Simulation summary

the magnesium zinc beryllium telluride MgZn₄Be₃Te₈ (P4̄) was studied in MPB, on r2SCAN with the gap of HSE06, where its least pitch of two waveguides at 633 nm equals 613 nm.
ZnAlSbTe (Pca21) was studied in MPB, on r2SCAN with the gap of HSE06, where its least pitch of two waveguides at 633 nm equals 487 nm.